Calculated properties

InGa₄P₃Sb₂ [R3m, rhombohedral], (0001) in-plane biaxial strain of -1.5%; r²SCAN; volume: 24.1 Å³/atom
tellurantimony (Sb₂Te₃), uniaxial strain ε = -1.6% along [11̄00]; SCAN+rVV10; energy relative to the unstrained cell: 1.458 meV/atom; uniaxial stress, positive in tension: -0.866 GPa
ZrNbGe₂Sb₂ [P4mm, tetragonal]; rev-vdW-DF2; density of states within about 0.2 eV of the Fermi level: 0.315 states/eV per atom; shear modulus (Hill average): 75.83 GPa; Young's modulus (Hill average): 183.3 GPa; elastic constant C11: 180.9 GPa; elastic constant C12: 68.71 GPa; elastic constant C13: 57.16 GPa
PtAu [P3̄m1, trigonal]; PBEsol; resistivity from phonons at 300 K (in the basal plane): 11.02 μΩ cm; resistivity from phonons at 300 K (along c): 12.14 μΩ cm; electron-phonon coupling constant λ: 0.422; electrons' mean free path at 300 K: 8.216 nm; vs experiment: Au0.5Pt0.5 (alloy): resistivity 43.5 μΩ cm (quenched single-phase solid solution, approximate maximum near 50% Au)
Cu2ZnSnSe3Te [Cm], +1.2% biaxial strain in the (001) plane; PET-MAD-S 1.6 (machine-learned potential) (remark: without LO-TO splitting); top optical phonon: 207 cm-1
MgYPd₂ [Fm3̄m, cubic]; PBEsol; density of states within about 0.2 eV of the Fermi level: 0.530 states/eV per atom; mean Fermi velocity: 6.667 10⁵ m/s; shear modulus (Hill average): 25.10 GPa; Young's modulus (Hill average): 69.47 GPa; elastic constant C11: 125.2 GPa; elastic constant C12: 86.78 GPa
TeO₂ [Pmc2₁, orthorhombic]; rVV10; calculated band gap: 3.05 eV; vs experiment: TeO2 (α, P41212): optical gap 3.75 eV
V₂NbSi₂ [P4/mbm, tetragonal]; HSE12; volume: 13.7 Å³/atom